- α-Al$_{2}$O$_{3}$ (0001) (hydroxylated, bridging OH: 15.3 nm⁻²), C atom (in C4H10O2Sb; bonded to 2 H, O and C; one of 2 alike) of the adsorbed product of the step O-H* + Sb(OEt)3 → O-Sb(OEt)2* + EtOH, surface coverage 0.73 nm⁻²: r²SCAN+rVV10 (remark: the product may have lower forms) bond length d(C-H) 1.10 angstrom, bond length d(C-O) 1.43 angstrom, interatomic distance between bonded C atoms 1.52 angstrom, z − z(top heavy atom of the adsorbate-free surface) 3.1 angstrom
- a-InGaZnO$_{4}$ with OH coverage of 6.9 nm⁻², C atom (in C8H18N2W; bonded to 3 H and C; one of 6 alike) of the adsorbed product of the step O-H* + O-W(NtBu)2(NMe2)* → (O)2W(NtBu)2* + HNMe2 (earlier: W(NtBu)2(NMe2)2 binds at O-H and loses NMe2 as HNMe2), surface coverage 0.86 nm⁻²: r²SCAN+rVV10 (remark: one small patch, and a learned potential made the glass; the surface is metastable, as it has a lower form; the product may have lower forms) bond length d(C-H) 1.09 angstrom, interatomic distance between bonded C atoms 1.53 angstrom, z − z(top heavy atom of the adsorbate-free surface) 3.6 angstrom
- Ru(0001) surface with a 1/4 ML p(2×2) oxygen adlayer in hcp hollow sites, C atom (bonded to 3 H and C; 5.1 Å above the adsorbate-free surface's top heavy atom; one of 3 alike) of intact adsorbed Mo(NtBu)2(NMe2)2, surface coverage 0.57 nm⁻²: r²SCAN+rVV10 bond length d(C-H) 1.09 angstrom, interatomic distance between bonded C atoms 1.53 angstrom
- α-cristobalite SiO$_{2}$(101) with 4.9 Q³ silanols/nm², C atom (in C9H17N2O3Zr; bonded to H, O and 2 C; one of 2 alike) of the adsorbed product of the step O-Zr(C5H5)(NMe2)2* + O3 → O-Zr(NMe2)2(C5H5O3)* (earlier: ZrCp(NMe2)3 binds at O-H and loses NMe2 as HNMe2), surface coverage 0.61 nm⁻²: r²SCAN+rVV10 (remark: the product may have lower forms) bond length d(C-H) 1.09 angstrom, bond length d(C-O) 1.47 angstrom, min. C-C bond distance 1.49 angstrom, longest C–C bond length 1.57 angstrom, z − z(top heavy atom of the adsorbate-free surface) 1.3 angstrom
- clean Si$_{0.5}$Ge$_{0.5}$(100)-p(2×2) with buckled dimers, C atom (bonded to H and 2 C, and to Si of the surface) of intact adsorbed Ru(EtCp)2, surface coverage 0.82 nm⁻²: r²SCAN+rVV10 (remark: one random arrangement of the alloy; partly dissociated, with a bond stretched by over 18%) bond length d(C-H) 1.10 angstrom, min. C-C bond distance 1.48 angstrom, longest C–C bond length 1.50 angstrom, C(adsorbate)-Si(surface) bond distance 1.94 angstrom, z − z(top heavy atom of the adsorbate-free surface) 1.4 angstrom
- β-Si$_{3}$N$_{4}$(0001) surface with 6.0 NH$_{2}$ and 6.0 NH groups per nm², C atom (in a molecule with no bond to the surface; bonded to 3 H and C; one of 3 alike) of intact adsorbed (3-aminopropyl)triethoxysilane, surface coverage 0.67 nm⁻²: r²SCAN+rVV10 bond length d(C-H) 1.09 angstrom, interatomic distance between bonded C atoms 1.51 angstrom, z − z(top heavy atom of the adsorbate-free surface) 2.8 angstrom
- hydroxylated monoclinic HfO$_{2}$($\bar{1}$11) surface (2.3 terminal OH/nm², 2.3 bridging OH/nm²), C atom (in C6H14O3V; bonded to 3 H and C; one of 4 alike) of the adsorbed product of the step O-H* + VO(OiPr)3 → O-VO(OiPr)2* + iPrOH, surface coverage 0.76 nm⁻²: r²SCAN+rVV10 (remark: the product may have lower forms) bond length d(C-H) 1.09 angstrom, interatomic distance between bonded C atoms 1.51 angstrom, z − z(top heavy atom of the adsorbate-free surface) 2.1 angstrom
- bare W(110) surface, C atom (bonded to H, 2 C and Zr, and to W of the surface; one of 2 alike) of intact adsorbed ZrCp(NMe2)3, surface coverage 0.88 nm⁻²: r²SCAN+rVV10 (remark: partly dissociated, with a bond stretched by over 18%) bond length d(C-H) 1.10 angstrom, min. C-C bond distance 1.52 angstrom, longest C–C bond length 1.55 angstrom, bond length d(C-Zr) 2.55 angstrom, C(adsorbate)-W(surface) bond distance 2.29 angstrom, z − z(top heavy atom of the adsorbate-free surface) 2.2 angstrom